Computed values

When an O atom (bonded to 2 In and 2 Ga; 2.81 Å from the defect) at an O vacancy holding two H (charge 0; as two H on metals; the missing O was bonded to 3 In and 1 Ga; nearest metals Ga at 1.9 Å, In at 2.3 Å, In at 2.4 Å, In at 2.8 Å and In at 3.6 Å) in amorphous InGaZnO4 with a low mass density of 5.53 g cm⁻³ is calculated with HSE06 on r²SCAN geometries (remark: such values missed their lab check; a learned potential made the glass; includes a lasting rearrangement of the glass), the ¹⁷O quadrupole coupling constant (C_Q) is 3.61 MHz.
When an O atom (bonded to 3 In; 3.03 Å from the defect) at an O vacancy (charge 0; the missing O was bonded to 3 In; nearest metals In at 1.9 Å, In at 2.0 Å, In at 2.3 Å, In at 3.5 Å and In at 3.8 Å) in amorphous In-Ga-Zn-O (In:Ga:Zn = 10:1:1) is calculated with LAK on r²SCAN geometries (remark: such values missed their lab check; a learned potential made the glass; it may ionize in a larger cell), the ¹⁷O quadrupole coupling constant (C_Q) is 5.80 MHz.
We ran LAK on r²SCAN geometries on an O atom (neighbours Ga at 1.92 Å (which has 6 O), In at 2.01 Å (5 O), In at 2.28 Å (6 O); 2.87 Å from the defect) at an O vacancy holding one H (charge +1; as H on metal; the missing O was bonded to 1 In, 1 Ga and 2 Zn; nearest metals Zn at 1.9 Å, Zn at 1.9 Å, In at 2.3 Å, Ga at 2.9 Å and Ga at 3.6 Å) in amorphous In-Ga-Zn oxide (In:Ga:Zn = 1:1:2) (remark: such values missed their lab check; a learned potential made the glass) and found that its ¹⁷O quadrupole coupling constant (C_Q) is -4.69 MHz and its EFG tensor asymmetry is 0.86.
When an O atom (bonded to 3 Ga at 1.82 to 1.91 Å) in Ga2O3 in the amorphous phase (melt-quench model no. 1, without defects) is calculated with r²SCAN with semicore states (remark: such values missed their lab check; a learned potential made the glass), the ¹⁷O quadrupole coupling constant (C_Q) is 6.21 MHz.
We ran LAK on r²SCAN geometries on an O atom (bonded to 1 In and 2 Ga; 3.88 Å from the defect) at interstitial H (charge +1; as a hydroxyl; nearest metals Ga at 2.5 Å, Ga at 2.6 Å, In at 2.7 Å, Ga at 2.7 Å and In at 2.9 Å) in a-In-Ga-O (cation ratio In:Ga = 1:2) (remark: such values missed their lab check; a learned potential made the glass; includes a lasting rearrangement of the glass) and found that its ¹⁷O quadrupole coupling constant (C_Q) is 5.94 MHz.
When an O atom (bonded to 3 In and 1 Zn at 2.10 to 2.33 Å) in amorphous In-Ga-Zn-O (In:Ga:Zn = 5:1:3) (melt-quench model no. 4, without defects) is calculated with r2SCAN (remark: such values missed their lab check; a learned potential made the glass), the ¹⁷O quadrupole coupling constant (C_Q) is -2.03 MHz and the EFG tensor asymmetry is 0.57.
We ran LAK on r²SCAN geometries on an O atom (bonded to 2 In and 1 Zn; 3.42 Å from the defect) at an O vacancy holding one H (charge -1; as H on metal; the missing O was bonded to 4 In; nearest metals In at 1.9 Å, In at 2.1 Å, In at 2.3 Å, In at 2.6 Å and Zn at 3.1 Å) in a-In-Zn-O (cation ratio In:Zn = 1:1) (remark: such values missed their lab check; a learned potential made the glass; it may ionize in a larger cell; metals trap two of the electrons, and in HSE06 such forms are almost never as stable as charge +1) and found that its ¹⁷O quadrupole coupling constant (C_Q) is 2.77 MHz.
When an O atom (bonded to 1 In, 1 Ga and 1 Zn; 2.22 Å from the defect) at an O vacancy (charge +2; the missing O was bonded to 3 In and 1 Zn; nearest metals Zn at 2.1 Å, In at 2.2 Å, In at 2.8 Å, In at 2.9 Å and Ga at 3.1 Å) in amorphous In-Ga-Zn-O (In:Ga:Zn = 2:1:1) is calculated with LAK on r²SCAN geometries (remark: such values missed their lab check; a learned potential made the glass; includes a lasting rearrangement of the glass), the ¹⁷O quadrupole coupling constant (C_Q) is 3.62 MHz.
When an O atom (bonded to 3 In and 1 Ga; 3.86 Å from the defect) at interstitial H (charge -1; as H on metal; nearest metals In at 1.8 Å, In at 2.2 Å, Zn at 2.4 Å, In at 2.5 Å and In at 3.1 Å) in amorphous In-Ga-Zn oxide (In:Ga:Zn = 4:2:3) is calculated with r2SCAN (remark: such values missed their lab check; a learned potential made the glass; usually not the lowest form at this charge), the ¹⁷O quadrupole coupling constant (C_Q) is 1.49 MHz and the EFG tensor asymmetry is 0.85.
When an O atom (bonded to 4 Zn; 3.57 Å from the defect) at interstitial H (charge -1; as a hydroxyl; nearest metals Zn at 2.4 Å, Ga at 2.5 Å, Zn at 2.5 Å, Zn at 2.5 Å and Ga at 3.0 Å) in a-Ga-Zn-O (cation ratio Ga:Zn = 1:2) is calculated with HSE06 on r²SCAN geometries (remark: such values missed their lab check; a learned potential made the glass; metals trap two of the electrons, and in HSE06 such forms are almost never as stable as charge +1), the ¹⁷O quadrupole coupling constant (C_Q) is 5.02 MHz.
We ran LAK on r²SCAN geometries on an O atom (bonded to 2 In and 1 Ga; 3.07 Å from the defect) at interstitial H (charge -1; as a hydroxyl; nearest metals In at 2.6 Å, In at 2.7 Å, In at 3.0 Å, In at 3.0 Å and In at 3.1 Å) in amorphous In-Ga-Zn-O (In:Ga:Zn = 3:1:2) (remark: such values missed their lab check; a learned potential made the glass; the structure isn't a minimum in HSE06; it may ionize in a larger cell; metals trap two of the electrons, and in HSE06 such forms are almost never as stable as charge +1; includes a lasting rearrangement of the glass) and found that its ¹⁷O quadrupole coupling constant (C_Q) is 5.59 MHz.
We ran HSE06 on r²SCAN geometries on an O atom (bonded to 1 Ga and 3 Zn; 3.87 Å from the defect) at interstitial H (charge -1; as a hydroxyl; nearest metals Zn at 2.4 Å, Zn at 2.4 Å, Zn at 2.4 Å, Ga at 2.9 Å and Zn at 2.9 Å) in amorphous Ga-Zn oxide (Ga:Zn = 1:5) (remark: such values missed their lab check; a learned potential made the glass; metals trap two of the electrons, and in HSE06 such forms are almost never as stable as charge +1) and found that its ¹⁷O quadrupole coupling constant (C_Q) is 2.09 MHz.
We ran LAK on r²SCAN geometries on an O atom (of a hydroxyl; neighbours Ga at 1.95 Å (which has 5 O), In at 2.37 Å (4 O), In at 2.39 Å (6 O); H at 0.983 Å; 0.98 Å from the defect) at interstitial H (charge -1; as a hydroxyl; nearest metals Ga at 2.5 Å, In at 2.7 Å, Ga at 2.8 Å, In at 3.1 Å and Ga at 3.3 Å) in amorphous In-Ga oxide (In:Ga = 1:1) (remark: such values missed their lab check; a learned potential made the glass; it may ionize in a larger cell; metals trap two of the electrons, and in HSE06 such forms are almost never as stable as charge +1; includes a lasting rearrangement of the glass) and found that its ¹⁷O quadrupole coupling constant (C_Q) is -5.17 MHz and its EFG tensor asymmetry is 0.53.